a-InGaZnO4 model prepared by cooling at 270 K/ps, O atom (bonded to 4 Zn; 3.70 Å from the defect) at an O vacancy holding two H (charge +2; as one H on metal and a hydroxyl; the missing O was bonded to 1 In, 1 Ga and 2 Zn; nearest metals Ga at 1.8 Å, Zn at 2.1 Å, In at 2.3 Å, Zn at 2.5 Å and Zn at 3.3 Å) / r²SCAN (remark: such values missed their lab check; a learned potential made the glass) / quadrupole coupling C_Q of ¹⁷O 2.31 MHz / field-gradient asymmetry η 0.68